Simulation summary

[r2SCAN] Al₇Ag in Fmmm: computed VBM–CBM gap = 0.0 eV
[r2SCAN] MoVSi in Ima2, at the lattice parameters of TiMoSi: avg. NN distance rNN = 2.533 angstrom, mean V-site bond distance (CN = 15) = 2.935 angstrom